DFT results

Calculations on the reaction SiH3SiHSiH3* → SiH3SiH* + SiH3* on Si/Ti-terminated C54-TiSi2(131) (axes a < b < c) with harmonic transition-state theory on rev-vdW-DF2 (remark: this method missed its lab check on barriers; an adsorbate has partly split; the saddle has no imaginary mode on a rigid slab; the barrier may be too low, as DFT didn't follow the whole path) yield a log10 of the reverse reaction rate per site in s⁻¹ at unit coverages and 300 °C of 4.7.
With harmonic transition-state theory on rev-vdW-DF2, we obtain for the dissociation of adsorbed BBr into adsorbed B and Br on Mo(111) (remark: this method missed its lab check on barriers; no saddle, as the path falls straight to the products; a reactant or product has no intact minimum) a log10 of the reverse reaction rate per site in s⁻¹ at unit coverages and 300 °C of -13.6.
With harmonic transition-state theory on r²SCAN+rVV10//rev-vdW-DF2, we obtain for the fragmentation of a C6 chain adsorbed on Al/Sc-terminated Al<sub>3</sub>Sc(111) into surface-bound CCCC and C2 (chain-C6: a chain of bare carbon atoms) (remark: the same calculation in rev-vdW-DF2 missed its lab check on barriers; the surface itself rearranges) a log10 of the reverse reaction rate per site in s⁻¹ at unit coverages and 300 °C of 2.6.
Calculations on the reaction Ta(CH3C(CH2)CH3)Cl4* → TaCl4* + CH3C(CH2)CH3* on Al-terminated Al3Ta(110) with harmonic transition-state theory on rev-vdW-DF2 (remark: this method missed its lab check on barriers; the program warned about an electronic state) yield a log10 of the reverse reaction rate per site in s⁻¹ at unit coverages and 300 °C of 0.5.
Calculations on H<sub>2</sub>O* + F* → HF* + OH* on Rh(111) with harmonic transition-state theory on rev-vdW-DF2 (remark: this method missed its lab check on barriers) yield a log10 of the reverse reaction rate per site in s⁻¹ at unit coverages and 300 °C of 12.4.
Calculations on the elementary step CH<sub>3</sub>N* + * → CH<sub>3</sub>* + N* on tetragonal MoSi<sub>2</sub>(112) with Si termination with harmonic transition-state theory on r²SCAN+rVV10//rev-vdW-DF2 (remark: the same calculation in rev-vdW-DF2 missed its lab check on barriers; the surface itself rearranges) yield a log10 of the reverse reaction rate per site in s⁻¹ at unit coverages and 300 °C of -12.5.
With harmonic transition-state theory on rev-vdW-DF2, we obtain for the reaction cyclo[CCHCHCHCH]* → CHCHCHCHC* on Ru/Si-terminated CsCl-type RuSi(110) (remark: this method missed its lab check on barriers; the surface itself rearranges) a log₁₀ of the backward rate constant k<sub>b</sub> (s⁻¹) at 300 °C of 3.7.
Calculations on scission of CH<sub>3</sub>C(CH<sub>3</sub>)O* into CH<sub>3</sub>CCH<sub>3</sub>* and O* on γ-TiAl(110) terminated by Al with harmonic transition-state theory on r²SCAN+rVV10//rev-vdW-DF2 (remark: the same calculation in rev-vdW-DF2 missed its lab check on barriers; a lower minimum than the products' lies just after the saddle; the slab's lower magnetic state isn't used) yield a log10 of the reverse reaction rate per site in s⁻¹ at unit coverages and 300 °C of 3.8.
Calculations on the reaction Mo((CH3)3CN)(N(CH3)2)* → Mo(N(CH3)2)* + (CH3)3CN* on Si-terminated Mo5Si3(110) with harmonic transition-state theory on r²SCAN+rVV10//rev-vdW-DF2 (remark: the same calculation in rev-vdW-DF2 missed its lab check on barriers; no saddle was found on the path) yield a log10 of the reverse reaction rate per site in s⁻¹ at unit coverages and 300 °C of 8.8.
With harmonic transition-state theory on optB88-vdW//rev-vdW-DF2, we obtain for the dissociation of cyclo[C(CH<sub>3</sub>)(SiI<sub>3</sub>)CHCHCHCH]* into cyclo[C(CH<sub>3</sub>)(SiI<sub>2</sub>)CHCHCHCH]* and I* on Sc/Si-terminated ScSi(010) (c < a < b setting) (remark: the same calculation in rev-vdW-DF2 missed its lab check on barriers; a pose with a barely broken bond is lower; the program warned about an electronic state; it probably has a faster way to split; no saddle, as the path falls straight to the products; a reactant or product has no intact minimum) a log10 of the reverse reaction rate per site in s⁻¹ at unit coverages and 300 °C of 2.6.
With harmonic transition-state theory on r²SCAN+rVV10//rev-vdW-DF2, we obtain for the reaction Al(CH3CH(CH2)CH3)3Cl* + Rh(CO)2* → Al(CH3CH(CH2)CH3)2Cl* + Rh(CH3CH(CH2)CH3)(CO)2* on Al/Rh-terminated RhAl(110) (remark: the same calculation in rev-vdW-DF2 missed its lab check on barriers; an adsorbate has partly split) a log10 of the reverse reaction rate per site in s⁻¹ at unit coverages and 300 °C of -0.5.
Calculations on the reaction Si(CH3)3(N(C(CH3)(NCH(CH3)2))(CH(CH3)2))* → iPr-amd* + Si(CH3)3* on Cu(111) (iPr-amd: N,N'-diisopropylacetamidinate) with harmonic transition-state theory on RPBE//rev-vdW-DF2 (remark: the surface itself rearranges) yield a log10 of the reverse reaction rate per site in s⁻¹ at unit coverages and 300 °C of -7.5 and a base-10 logarithm of the reactive sticking coefficient at 300 °C of -35.3.
With harmonic transition-state theory on RPBE//rev-vdW-DF2, we obtain for the H-transfer step from adsorbed CHCHCHCHC to the Ru(10-15) surface, CHCHCHCHC* → CCHCHCHC* + H* a log10 of the reverse reaction rate per site in s⁻¹ at unit coverages and 300 °C of 5.8.
Calculations on PtCl₂(CO)₂_ads + SiH₃_ads → PtCl(CO)₂_ads + SiH₃Cl_ads over PtSi(011) with Si termination (cell axes b < a < c) with harmonic transition-state theory on r²SCAN+rVV10//rev-vdW-DF2 (remark: the same calculation in rev-vdW-DF2 missed its lab check on barriers; a bond is so stretched that an adsorbate may be little more than its pieces; the barrier may be far too high, as the path may not begin at the reactant's lowest pose; further bonds break past the saddle) yield a log10 of the reverse reaction rate per site in s⁻¹ at unit coverages and 300 °C of 8.9.
With harmonic transition-state theory on r²SCAN+rVV10//rev-vdW-DF2, we obtain for the H-transfer step from adsorbed SiH<sub>3</sub>F to the Ir(211) surface, SiH<sub>3</sub>F* → SiH<sub>2</sub>F* + H* (remark: the same calculation in rev-vdW-DF2 missed its lab check on barriers; a pose with a barely broken bond is lower; it probably has a faster way to split; no saddle was found on the path) a log10 of the reverse reaction rate per site in s⁻¹ at unit coverages and 300 °C of -4.6.
Calculations on CH<sub>3</sub>C(a) → CH<sub>3</sub>(a) + C(a) on a tetragonal WSi<sub>2</sub>(112) slab terminated by Si with harmonic transition-state theory on r²SCAN+rVV10//rev-vdW-DF2 (remark: the same calculation in rev-vdW-DF2 missed its lab check on barriers; the surface itself rearranges) yield a log10 of the reverse reaction rate per site in s⁻¹ at unit coverages and 300 °C of -5.4.
With harmonic transition-state theory on RPBE//rev-vdW-DF2, we obtain for AlH(CH<sub>3</sub>)<sub>2</sub>Cl* + Cu* → AlH(CH<sub>3</sub>)Cl* + Cu(CH<sub>3</sub>)* on Al-terminated θ-CuAl<sub>2</sub>(001) (remark: further bonds break past the saddle) a log10 of the reverse reaction rate per site in s⁻¹ at unit coverages and 300 °C of 1.4.
Calculations on cleavage of hydrogen from surface-bound SiH<sub>2</sub>CH<sub>3</sub>, with SiHCH<sub>3</sub> and H both staying adsorbed, on TaSi<sub>2</sub>(10-12) terminated by silicon with harmonic transition-state theory on optB88-vdW//rev-vdW-DF2 (remark: the same calculation in rev-vdW-DF2 missed its lab check on barriers; the surface itself rearranges; further bonds break past the saddle) yield a log10 of the reverse reaction rate per site in s⁻¹ at unit coverages and 300 °C of 8.8.
With harmonic transition-state theory on RPBE//rev-vdW-DF2, we obtain for CH<sub>3</sub>Cl(a) → CH<sub>3</sub>(a) + Cl(a) on NiAl(110)-Al/Ni a log10 of the reverse reaction rate per site in s⁻¹ at unit coverages and 300 °C of 3.5 and a base-10 logarithm of the reactive sticking coefficient at 300 °C of -9.9.
With harmonic transition-state theory on RPBE//rev-vdW-DF2, we obtain for cleavage of iodine from surface-bound SiI<sub>4</sub>, with SiI<sub>3</sub> and I both staying adsorbed, on NbSi<sub>2</sub>(10-12) terminated by silicon (remark: it probably has a faster way to split) a log10 of the reverse reaction rate per site in s⁻¹ at unit coverages and 300 °C of -1.2 and a base-10 logarithm of the reactive sticking coefficient at 300 °C of -9.1.
Calculations on Ta(NH<sub>2</sub>)Br<sub>4</sub>(ads) → Ta(NH<sub>2</sub>)Br<sub>3</sub>(ads) + Br(ads) on ε-TaN(10-11) (N termination) with harmonic transition-state theory on r²SCAN+rVV10//rev-vdW-DF2 (remark: the same calculation in rev-vdW-DF2 missed its lab check on barriers; no saddle, as the path falls straight to the products; a reactant or product has no intact minimum) yield a log10 of the reverse reaction rate per site in s⁻¹ at unit coverages and 300 °C of -4.3.
With harmonic transition-state theory on rev-vdW-DF2, we obtain for cleavage of hydrogen from surface-bound CH<sub>3</sub>CHCH, with CH<sub>3</sub>CCH and H both staying adsorbed, on RuAl(100) terminated by aluminum (remark: this method missed its lab check on barriers; the program warned about an electronic state) a log10 of the reverse reaction rate per site in s⁻¹ at unit coverages and 300 °C of 6.3.
With harmonic transition-state theory on RPBE//rev-vdW-DF2, we obtain for cleavage of chlorine from surface-bound SiCl<sub>2</sub>F<sub>2</sub>, with SiClF<sub>2</sub> and Cl both staying adsorbed, on NiSi<sub>2</sub>(111) terminated by silicon a log10 of the reverse reaction rate per site in s⁻¹ at unit coverages and 300 °C of -2.2 and a base-10 logarithm of the reactive sticking coefficient at 300 °C of -14.3.
Calculations on the reaction SiClI2* → SiI2* + Cl* on Si-terminated MnP-type RhSi(011) (axes b < a < c) with harmonic transition-state theory on r²SCAN+rVV10//rev-vdW-DF2 (remark: the same calculation in rev-vdW-DF2 missed its lab check on barriers; a reactant or product has no intact minimum) yield a log10 of the reverse reaction rate per site in s⁻¹ at unit coverages and 300 °C of 4.7.